Compound; Symmetry; System; Functional; Result
MnCoPdNi; Pmm2, #25; biaxially strained by +2% in the (010) plane, cell otherwise fixed; PBEsol; computed band gap 0.00 eV
Ti4AlC2Sb; P-6m2, #187; -; r2SCAN; electronic density of states near the Fermi level (within about 0.2 eV) 0.393 states/eV per atom